bilayer of GaSe-type GaInSe2 (Se-Ga-In-Se from the bottom) midway between AbbA BccB and AbbA CaaC stacking, stacking notation starts at the bottom, capitals mark anions by HSE06-D3(BJ) on r²SCAN+rVV10 geometries (remark: not checked against measurements; sensitive to the layer spacing, which this method didn't relax) → stacking energy relative to AbbA BccB 26.74 meV per unit cell